Computed values

| compound | symmetry | system | functional | remark | isotropic ⁸⁷Sr hyperfine coupling constant [MHz] | dipolar hyperfine coupling constant T of ⁸⁷Sr (A∥ = a_iso + 2T) [MHz] |
|---|---|---|---|---|---|---|
| monoclinic zirconium oxide | P2₁/c | silicon-on-zirconium substitution adjacent to a strontium-on-zirconium substitution, charge -1, spin 1/2, about C1 symmetry, nucleus: Sr with 8 O at 2.27 to 3.05 Å, part of the defect, 4.59 Å from the atom with the most spin | r2SCAN on HSE06 geometries | this charge is never the stable one; the isotropic part lacks core polarization | -5.09 | -1.50 |
| tetragonal strontium titanium oxide | I4/mcm | aluminum-on-titanium substitution adjacent to a vacant oxygen site, charge +2, spin 1/2, on the O site with 4 Sr and 2 Ti at a mean 2.49 Å, about C1 symmetry, nucleus: Sr with 11 O at 2.64 to 2.80 Å, 2.67 Å from the atom with the most spin | DFT-HSE06 | some of the distortion may be the host's own; the isotropic part lacks core polarization | 6.06 | 0.43 |